First-principles data

formula & symmetry & functional & heat of formation [eV/atom] \\
\hline
SnCdTl2Br6 & R3 & r2SCAN+rVV10 & -0.91 \\
CrMo3 & Fm-3m & r²SCAN & 0.12 \\
CaAu2Ge2 & I4/mmm & r²SCAN & -0.46 \\
BiFrO2 & C2/c & r2SCAN+rVV10 & -1.46 \\
Nb2CTeS & P3m1 & r2SCAN+rVV10 & -0.85 \\
IrNi5Se12 & C2/m & r2SCAN+rVV10 & -0.34 \\
Ir3Fe13 & Amm2 & r²SCAN & -0.10 \\
In2AmTe4 & Cccm & r2SCAN+rVV10 & -0.78 \\
TiPbSr2O6 & P2_1/c & r²SCAN & -2.66 \\
InMnTl2O6 & P1 & r²SCAN & -1.33 \\
C32H36FeN4 & P-1 & r2SCAN+rVV10 & -0.07 \\
PtLa5Te2 & Pbam & r2SCAN+rVV10 & -1.22 \\